Simulation summary

B1 Cu2 Pm1 S4 in P3$_{1}$21, (10-10)-oriented surface
functional: DFT (r2SCAN)
surface energy per unit area: 0.61 J/m^2

AgSn2P3 in Cmc21, (010) surface
functional: r2SCAN+rVV10
surface energy per unit area: 0.67 J/m^2

Ba2SnSbO6 in P4/mmm, (001) surface
functional: r2SCAN+rVV10
surface energy per unit area: 0.84 J/m^2

B1 Re1 W1 in Ima2, (112)-oriented surface
functional: DFT (r2SCAN)
surface energy per unit area: 3.00 J/m^2

Li4Ag3Se in Cmcm, (130) surface
functional: DFT (r2SCAN)
surface energy per unit area: 0.59 J/m^2

As1 Rh1 Se1 in P2$_{1}$3, (201)-oriented surface
functional: r2SCAN+D4
surface energy per unit area: 1.63 J/m^2

Ga1 Mg3 N1 in Pm-3m, (310)-oriented surface
functional: DFT (r2SCAN)
surface energy per unit area: 1.12 J/m^2

In3AlF6 in R-3, (14-50) surface
functional: DFT (r2SCAN)
remark: perhaps lowered by a distortion
surface energy per unit area: 0.12 J/m^2